{"formula": "CrRhAs (chromium rhodium arsenide)", "sg": "P31m, trigonal", "case": "molybdenum incorporated on the chromium sublattice, substituted fraction x = 1/9", "xc": "SevenNet-0 (machine-learned potential)", "remark": "not the ground state", "substitution energy [eV]": 0.10}
{"formula": "CaAl2B2O7", "sg": "R32", "case": "In substituting for Al, 1 in 8", "xc": "r2SCAN+rVV10", "remark": "doubtful: it includes the strain energy of another functional's geometry", "substitution energy [eV]": 4.77}
{"formula": "Co3B2O6 kotoite", "case": "aluminum incorporated on the cobalt sublattice (site 1 of 2), substituted fraction x = 1/12", "xc": "hybrid DFT (HSE06)", "remark": "not the ground state", "substitution energy [eV]": -1.83}
{"formula": "PbCd3Se2Te2", "sg": "Cm", "case": "P substituting for Se (4-fold site), 1 in 8", "xc": "DFT (r2SCAN)", "substitution energy [eV]": 1.76}